Formula & Functional & Remark & SD of the lowest hop barrier over sites, F hopping at charge +1 [eV] \\
\hline
F on O's site in amorphous InGaZnO4 of low density (4.75 g/cm³) & HSE06 (relaxed in HSE06) & a learned potential made the glass; not checked against measurements; a lower hop is often missed; one hop doesn't show how mobile it is & 0.46 \\
F_O defect in a-In-Zn-O (In/Zn = 1/5) & DD-PBE0 & a learned potential made the glass; not checked against measurements; a lower hop is often missed; one hop doesn't show how mobile it is; the sites that gave a value needn't be typical & 0.42 \\